{"compound": "carbon dioxide", "space_group": "Fm-3m", "method": "DFT (r2SCAN)", "density of electronic states g(E) within roughly 0.4 eV on either side of the Fermi level [states/eV per atom]": 0.625}
{"compound": "BaFeNiP2", "space_group": "F222", "method": "DFT (r2SCAN)", "density of electronic states g(E) within roughly 0.4 eV on either side of the Fermi level [states/eV per atom]": 0.513, "G_H [GPa]": 45.92, "Young's modulus (Voigt–Reuss–Hill average) [GPa]": 114.6, "maximum local spin moment [Bohr magnetons]": 2.339, "Voigt-Reuss-Hill Poisson ratio ν_VRH": 0.248, "speed of sound (longitudinal, polycrystalline) [km s⁻¹]": 4.949}
{"compound": "BaFePtO6", "space_group": "P-31c", "system": "on the lattice of BaRuPtO6", "method": "DFT-PBEsol", "density of electronic states g(E) within roughly 0.4 eV on either side of the Fermi level [states/eV per atom]": 0.505, "spin polarization near the Fermi level [%]": 25.16, "maximum local spin moment [Bohr magnetons]": 1.957}
{"compound": "ordered AgBa0.5Sr0.25Ca0.25Bi", "space_group": "C2/m", "method": "DFT-PBEsol", "density of electronic states g(E) within roughly 0.4 eV on either side of the Fermi level [states/eV per atom]": 0.104, "G_H [GPa]": 24.74, "Young's modulus (Voigt–Reuss–Hill average) [GPa]": 61.81, "Voigt-Reuss-Hill Poisson ratio ν_VRH": 0.249, "speed of sound (longitudinal, polycrystalline) [km s⁻¹]": 3.072, "isotropic aggregate V_S [km s⁻¹]": 1.776}
{"compound": "MnAl3", "space_group": "P42/mnm", "system": "-0.8% biaxial strain in the (001) plane", "method": "DFT-PBEsol", "density of electronic states g(E) within roughly 0.4 eV on either side of the Fermi level [states/eV per atom]": 0.402, "spin polarization near the Fermi level [%]": 30.75, "maximum local spin moment [Bohr magnetons]": 0.942, "ΔE vs. the undeformed cell [meV/atom]": 1.151, "average in-plane normal stress (+ tensile, − compressive) [GPa]": -1.210}
{"compound": "Nb3Si5C8", "space_group": "P3m1", "method": "DFT-PBEsol", "density of electronic states g(E) within roughly 0.4 eV on either side of the Fermi level [states/eV per atom]": 0.351}
{"compound": "Hf4TiNbN6", "space_group": "P3m1", "system": "strained +3.6% in shear between [0001] and [1-100]", "method": "DFT (LDA)", "density of electronic states g(E) within roughly 0.4 eV on either side of the Fermi level [states/eV per atom]": 0.339, "ΔE vs. the undeformed cell [meV/atom]": 10.33, "shear stress [GPa]": 8.614}
{"compound": "Mn2CoPd9", "space_group": "P4/mmm", "method": "DFT (r2SCAN)", "density of electronic states g(E) within roughly 0.4 eV on either side of the Fermi level [states/eV per atom]": 0.725, "spin polarization near the Fermi level [%]": -39.76, "maximum local spin moment [Bohr magnetons]": 4.192}
{"compound": "Sn4Zn2S3Se3", "space_group": "C2/m", "method": "DFT-PBEsol", "density of electronic states g(E) within roughly 0.4 eV on either side of the Fermi level [states/eV per atom]": 0.148}
{"compound": "Nb6Cr5Ni", "space_group": "Immm", "system": "-1.2% uniaxial strain along [001]", "method": "hybrid DFT (HSE06)", "density of electronic states g(E) within roughly 0.4 eV on either side of the Fermi level [states/eV per atom]": 0.625, "ΔE vs. the undeformed cell [meV/atom]": 1.049, "applied uniaxial stress (σ > 0 for tension) [GPa]": -1.610}
{"compound": "Mn2FeGa3", "space_group": "P4/mmm", "method": "TPSS", "remark": "doubtful", "density of electronic states g(E) within roughly 0.4 eV on either side of the Fermi level [states/eV per atom]": 0.540, "spin polarization near the Fermi level [%]": 0.97, "maximum local spin moment [Bohr magnetons]": 2.618}
{"compound": "CrPt", "space_group": "Pmma", "lab value": "CrPt (CuAu (L1_0) type, P4/mmm): ordered moment 2.24 μB (for Cr, 298 K, neutron diffraction)", "method": "MS2", "density of electronic states g(E) within roughly 0.4 eV on either side of the Fermi level [states/eV per atom]": 0.834, "maximum local spin moment [Bohr magnetons]": 2.610}